{"compound": "CsTl2Bi", "space_group": "Pmmn, No. 59", "method": "r²SCAN+rVV10", "centre of gravity of the occupied Bi 6s states with respect to the Fermi energy [eV]": -10.66, "6p orbital population per Bi atom (occupied states)": 3.5, "centre of gravity of the occupied Bi 6p states with respect to the Fermi energy [eV]": -2.17}